Simulation summary

GaReBe4 in F-43m, +3% uniaxial strain along [111], other dimensions held by GGA-PBEsol → calculated Eg 0.00 eV
TaCrS2Se2 in P3m1 by rev-vdW-DF2 → V/N 19.0 Å³ per atom